Compound & Space group & Case & Method & Remark & Hole mass (harmonic mean over directions) [m_e] \\
\hline
Sr2HfSnO6 & I4/m & [110] axis strained uniaxially by -1% & r2SCAN & doubtful & 2.106 \\